Calculated properties

NbW3 (Immm) by HSE (remark: without LO-TO splitting) → highest zone-center phonon 270 cm-1